Simulation summary

formula	space group	theory	a [angstrom]	unit cell dimension b [angstrom]	cell parameter along the c axis [angstrom]	crystallographic density Dx [g/cm³]	average distance from each atom to its closest neighbor [angstrom]
Mo₂O₃S₃	Cmm2, no. 35	PBE+D3(BJ)	7.064	9.062	5.506	3.167	1.978